DFT results

1. Mg2CoAl in P63/mmc: MS-PBEl ΔEf 0.0 eV atom⁻¹
2. Pd₅NiSi₃ in I-4m2, no. 119: r²SCAN ΔEf -0.6 eV atom⁻¹